Computed values

We ran HSE06 on r²SCAN+rVV10 geometries on Pbcn Hf₀.₅Zr₀.₅O₂ doped with W on 6.25% of cation sites, charge-compensated by vacancies on 3.12% of cation sites (σ = 0, single SQS configuration, Zr₁₅Hf₁₄W₂O₆₄) (remark: not checked against measurements) and found that its E_HOMO − E_HOMO(polar Pca2_1 phase), anion-aligned is -0.24 eV and its conduction band edge relative to that of the polar Pca21 phase, with levels aligned at the anions is 0.04 eV.

When tetragonal P42/nmc Hf₀.₅Zr₀.₅O₂ with V substituting 12.5% of the cation sites and N substituting 6.25% of the anion sites (σ = 0, single SQS configuration, Hf₁₄Zr₁₄V₄O₆₀N₄) is calculated with HSE06 on r²SCAN+rVV10 geometries (remark: not checked against measurements; the tetragonal cell is distorted, and is tetragonal only on average), the E_HOMO − E_HOMO(polar Pca2_1 phase), anion-aligned is 0.02 eV and the conduction band edge relative to that of the polar Pca21 phase, with levels aligned at the anions is -0.03 eV.

When monoclinic P21/c ZrO₂ with 9.38% cation-site Be doping and 4.69% of O sites vacant for charge compensation (σ = 0, single SQS configuration, Zr₂₉Be₃O₆₁) is calculated with HSE06 on r²SCAN+rVV10 geometries (remark: not checked against measurements; a more distorted form of the stress-free polar phase is lower), the E_HOMO − E_HOMO(polar Pca2_1 phase), anion-aligned is 0.01 eV and the conduction band edge relative to that of the polar Pca21 phase, with levels aligned at the anions is -0.23 eV.

We ran HSE06 on r²SCAN+rVV10 geometries on Nd-doped antipolar orthorhombic Pbca Hf₀.₅Zr₀.₅O₂ with 12.5% Nd on the cation sites and 3.12% charge-compensating O vacancies on the O sites (σ = 0, single SQS configuration, Hf₁₄Zr₁₄Nd₄O₆₂) (remark: not checked against measurements; 4f levels left out) and found that its E_HOMO − E_HOMO(polar Pca2_1 phase), anion-aligned is -0.03 eV and its conduction band edge relative to that of the polar Pca21 phase, with levels aligned at the anions is -0.01 eV.

When Sn-substituted Pbcn HfO₂ (6.25% of cation sites) containing uncompensated O-site vacancies on 3.12% of O sites (σ = 0, single SQS configuration, Hf₃₀Sn₂O₆₂) is calculated with HSE06 on r²SCAN+rVV10 geometries (remark: not checked against measurements), the E_HOMO − E_HOMO(polar Pca2_1 phase), anion-aligned is -0.24 eV and the conduction band edge relative to that of the polar Pca21 phase, with levels aligned at the anions is 0.43 eV.

When antipolar orthorhombic (Pbca) HfO2 with Si on 6.25% of the cation sites (stress-free, one quasi-random Hf30Si2O64 cell) is calculated with HSE06 on r²SCAN+rVV10 geometries (remark: not checked against measurements), the E_HOMO − E_HOMO(polar Pca2_1 phase), anion-aligned is 0.15 eV and the conduction band edge relative to that of the polar Pca21 phase, with levels aligned at the anions is -0.39 eV.

We ran HSE06 on r²SCAN+rVV10 geometries on non-polar orthorhombic (Pbcn) HfO2 with Ca on 3.12% of the cation sites, compensating vacancies on 1.56% of the O sites and uncompensated vacancies on 1.56% of the O sites (stress-free, one quasi-random Hf31CaO62 cell) (remark: not checked against measurements) and found that its E_HOMO − E_HOMO(polar Pca2_1 phase), anion-aligned is -0.20 eV and its conduction band edge relative to that of the polar Pca21 phase, with levels aligned at the anions is -0.37 eV.

When non-polar orthorhombic (Pbcn) Hf0.5Zr0.5O2 with Y on 3.12% of the cation sites and Ta on 3.12% of the cation sites (stress-free, one quasi-random Hf15Zr15YTaO64 cell) is calculated with HSE06 on r²SCAN+rVV10 geometries (remark: not checked against measurements), the E_HOMO − E_HOMO(polar Pca2_1 phase), anion-aligned is -0.37 eV and the conduction band edge relative to that of the polar Pca21 phase, with levels aligned at the anions is 0.18 eV.

When the antipolar Pbca phase of Hf₀.₅Zr₀.₅O₂ with 3.12% Ti substitution on the cation sublattice (σ = 0, single SQS configuration, Zr₁₆Hf₁₅TiO₆₄) is calculated with HSE06 on r²SCAN+rVV10 geometries (remark: not checked against measurements), the E_HOMO − E_HOMO(polar Pca2_1 phase), anion-aligned is -0.12 eV and the conduction band edge relative to that of the polar Pca21 phase, with levels aligned at the anions is -0.05 eV.

We ran HSE06 on r²SCAN+rVV10 geometries on tetragonal Y:ZrO₂ (space group P42/nmc) with 6.25% Y on the cation sublattice, 1.56% compensating vacancies on the O sublattice and sequential dopant filling of adjacent cation layers perpendicular to the polar phase's c axis (fully relaxed Zr₃₀Y₂O₆₃ supercell) (remark: not checked against measurements) and found that its E_HOMO − E_HOMO(polar Pca2_1 phase), anion-aligned is -0.12 eV and its conduction band edge relative to that of the polar Pca21 phase, with levels aligned at the anions is 0.30 eV.

We ran HSE06 on r²SCAN+rVV10 geometries on tetragonal (P42/nmc) ZrO2 with Bi on 6.25% of the cation sites and compensating vacancies on 1.56% of the O sites (stress-free, one quasi-random Zr30Bi2O63 cell) (remark: not checked against measurements) and found that its E_HOMO − E_HOMO(polar Pca2_1 phase), anion-aligned is -0.25 eV and its conduction band edge relative to that of the polar Pca21 phase, with levels aligned at the anions is 0.56 eV.

We ran HSE06 on r²SCAN+rVV10 geometries on Pbca ZrO₂ doped with 6.25% Y on the cation sublattice, with 1.56% charge-compensating plus 3.12% uncompensated vacancies on the O sublattice (σ = 0, single SQS configuration, Zr₃₀Y₂O₆₁) (remark: not checked against measurements) and found that its E_HOMO − E_HOMO(polar Pca2_1 phase), anion-aligned is -0.15 eV and its conduction band edge relative to that of the polar Pca21 phase, with levels aligned at the anions is -0.09 eV.

We ran HSE06 on r²SCAN+rVV10 geometries on monoclinic P21/c ZrO₂ with 12.5% cation-site Dy doping and 3.12% of O sites vacant for charge compensation (σ = 0, single SQS configuration, Zr₂₈Dy₄O₆₂) (remark: not checked against measurements; a more distorted form of the stress-free polar phase is lower; 4f levels left out) and found that its E_HOMO − E_HOMO(polar Pca2_1 phase), anion-aligned is -0.05 eV and its conduction band edge relative to that of the polar Pca21 phase, with levels aligned at the anions is 0.05 eV.

When monoclinic P21/c Hf₀.₂₅Zr₀.₇₅O₂ doped with 3.12% Ce on the cation sites (σ = 0, single SQS configuration, Zr₂₄Hf₇CeO₆₄) is calculated with HSE06 on r²SCAN+rVV10 geometries (remark: not checked against measurements), the E_HOMO − E_HOMO(polar Pca2_1 phase), anion-aligned is 0.00 eV and the conduction band edge relative to that of the polar Pca21 phase, with levels aligned at the anions is 0.06 eV.

We ran HSE06 on r²SCAN+rVV10 geometries on non-polar orthorhombic (Pbcn) Hf0.75Zr0.25O2 with uncompensated vacancies on 1.56% of the O sites (σ = 0, single SQS configuration, Hf₂₄Zr₈O₆₃) (remark: not checked against measurements) and found that its E_HOMO − E_HOMO(polar Pca2_1 phase), anion-aligned is 0.09 eV and its conduction band edge relative to that of the polar Pca21 phase, with levels aligned at the anions is 0.06 eV.

When antipolar orthorhombic (Pbca) Hf0.5Zr0.5O2 with S on 3.12% of the anion sites (σ = 0, single SQS configuration, Hf₁₆Zr₁₆O₆₂S₂) is calculated with HSE06 on r²SCAN+rVV10 geometries (remark: not checked against measurements), the E_HOMO − E_HOMO(polar Pca2_1 phase), anion-aligned is -0.83 eV and the conduction band edge relative to that of the polar Pca21 phase, with levels aligned at the anions is -0.21 eV.